formula & space group & system & functional & remark & formation energy from the elements [eV per atom] \\
\hline
Sb2SeTe2 & P2_1/m, No. 11 & - & PBEsol & doubtful: it includes the strain energy of another functional's geometry & -0.13 \\
NbCoNiSi2 & I-4m2 & - & SevenNet-0 (machine-learned potential) & doubtful: it relaxed to a cell whose proportions differ from the given one's by over 8% & -0.55 \\
TaNbN & P4/nmm & - & PET-OMat-S (machine-learned potential) & - & -0.72 \\
SnSi4CGe4 & Imm2, No. 44 & - & LDA & doubtful: it includes the strain energy of another functional's geometry & 0.28 \\
SnGeSeTe & Pm, No. 6 & freestanding sheet, number of layers: 1 & PBE & doubtful: it includes the strain energy of another functional's geometry & -0.20 \\
CsK3Pt2C4 & P3m1, No. 156 & - & r2SCAN & doubtful: it includes the strain energy of another functional's geometry & -0.19 \\
Hf2TiNb2C2N3 & Imm2, No. 44 & - & r2SCAN & - & -1.40 \\
In3Al2GaS6 & - & freestanding sheet & PBEsol & - & -0.63 \\
LiZnPTe2Se2 & C2, No. 5 & - & optB86b-vdW & doubtful: it includes the strain energy of another functional's geometry & -0.33 \\
Cd3SSe2 & Imm2, No. 44 & - & r2SCAN & - & -0.76 \\
Ti2NbN3 & C2/m, No. 12 & - & PBE & - & -1.50 \\
Hf4Zr3IrSi8 & Pm & - & PBEsol & - & -0.83 \\
Na2HgO2 & I4/mmm, No. 139 & - & MACE-MPA-0 (machine-learned potential) & - & -1.18 \\
Hf3ZrN4 & Imm2, No. 44 & - & PBE & doubtful: it includes the strain energy of another functional's geometry & -1.64 \\
WMoIrCo5 & Amm2, No. 38 & - & r2SCAN & - & 0.00 \\
NiAgIn3 & P3m1, No. 156 & - & PBE & - & -0.05 \\